According to ωB97M-V//ωB97X-D3(BJ), the gas-phase dissociation EtC≡CEt⁺ → CH3CH2CCCH2 + CH3⁺ (parent molecule: 3-hexyne) (remark: not checked against measurements) has a 0 K dissociation energy of 4.03 eV.

According to r²SCAN+rVV10, the reaction AlMe3 → AlMe2* + Me* (AlMe3 = trimethylaluminium) on bare TiN(100) surface (1.16 nm² of surface per supercell) (remark: not checked against measurements) has a reaction energy before product desorption, relative to the separated reactants of -0.98 eV.

According to RPBE//rev-vdW-DF2, CH2CC adsorbed on Al-terminated θ-CuAl2(001) (remark: the same calculation in rev-vdW-DF2 missed its lab check; the surface itself rearranges) has an E_f (vs. CH4(g), H2(g)) of 4.55 eV.

According to r²SCAN+rVV10, one H2O molecule in organosilicate glass (SiCOH) with CH3/Si = 1/3 (Si30C10O55H30 model) (lowest-energy site in one cell, centered 2.59 Å from the nearest atom of the pristine glass, shortest contact H–O 2.01 Å) (remark: not checked against measurements; the glass is a bond-switching model) has a ΔE_sol (free gas → dissolved state, negative if exothermic) of -0.55 eV and a ZPE term in the dissolution energy of 0.08 eV.